{"compound": "Ca4LaGa5", "space_group": "P4/mmm, No. 123", "method": "r2SCAN", "interband part of Im ε(ω) at a photon energy of 0.5 eV": 47, "interband part of Im ε(ω) at a photon energy of 0.75 eV": 23, "interband part of Im ε(ω) at a photon energy of 1 eV": 22, "interband part of Im ε(ω) at a photon energy of 1.25 eV": 23, "interband part of Im ε(ω) at a photon energy of 1.5 eV": 24, "interband part of Im ε(ω) at a photon energy of 2 eV": 16}
{"compound": "MAB phase Mn2AlB2", "method": "r2SCAN", "interband part of Im ε(ω) at a photon energy of 0.5 eV": 57, "interband part of Im ε(ω) at a photon energy of 0.75 eV": 32, "interband part of Im ε(ω) at a photon energy of 1 eV": 26, "interband part of Im ε(ω) at a photon energy of 1.25 eV": 19, "interband part of Im ε(ω) at a photon energy of 1.5 eV": 17, "interband part of Im ε(ω) at a photon energy of 2 eV": 16}